[DFT-r2SCAN] SrAg2Sn2 [I4/mmm], (001) surface, half a layer of Ag termination above Sn: outer atoms move out from slab middle (Ag) = -0.65 Å
[DFT-r2SCAN] h-BN [P63/mmc], Mg on B's site next to a vacancy of B (remark: Mg_B–v_B(+1) can rearrange into a lower defect; Mg_B–v_B(0) can rearrange into a lower defect; Mg_B–v_B(0) has rearranged away from the named sites; Mg_B–v_B can rearrange into a lower defect): transition level above valence band (+1/0) = -0.61 eV
[r2SCAN+rVV10] LaAgSb2 [P4/nmm], (102) surface, LaAgSb termination above Sb: outer atoms move out from slab middle (La) = -0.28 Å, outer atoms move out from slab middle (Ag) = -0.32 Å, outer atoms move out from slab middle (Sb) = -0.05 Å
[DFT-HSE06] Ba3Bi2O6 [I4/mmm], (100) surface, Ba3Bi2O6 termination above Ba3Bi2O6, from the bulk band edges: electron affinity = 1.06 eV
[DFT-r2SCAN] PbSb2O6-type CaSb2O6 [P-31m], (10-11) surface, ending in O over O and Sb: surface energy = 1.06 J/m2
[DFT-r2SCAN] face-centered cubic Ag, dilute solid solution of palladium (remark: it replaces Ag): heat of solution from its element = -0.29 eV, heat of solution at saturation = 0.02 eV, change of volume = -3.0 Å³ per solute atom, strongest binding with a neighbouring vacancy = -0.06 eV
[DFT-r2SCAN] VCr3Al2C2 [P3m1], (10-10) surface, Al (out of Cr2Al) termination above VCr (out of VCrAl) and 2 C: work function = 4.47 eV
[r2SCAN+rVV10 with HSE06 band edges] CdZnSe2 [Pmn21], cadmium-site indium: transition level above valence band (+1/0) = 1.83 eV, transition level below conduction band (+1/0) = 0.02 eV
[DFT-r2SCAN] SrYSi4N7 [P63mc], (10-11) surface, N termination above N, Sr (out of SrSi) and Si and, on the other side, Si (out of SrSi) termination above 4 N: mean surface energy = 2.19 J/m², mean tensile surface stress averaged over directions = 0.4 N/m
[DFT-HSE06] zinc-blende InP, phosphorus-site selenium neighboring phosphorus-site selenium (remark: shallow levels aren't counted): only stable charge = 2 e
[DFT-r2SCAN] KNaGdTaO5 [P4/nmm], neutral vacant sodium site, Na-rich regime: formation energy = 4.13 eV
[r2SCAN with HSE06 band edges] In2TiO5 [Pnma], hydrogen interstitial defect, growth conditions giving the lowest defect formation energy: formation energy with Fermi level in mid gap = 0.00 eV